Simulation summary

Na2KS3 (Amm2, No. 38), uniaxial strain ε = +0.75% along [100] by DFT-PBE => CBM effective mass 0.51 m₀
MgZnHf2O6 (R3, No. 146) by DFT-PBE => CBM effective mass 0.43 m₀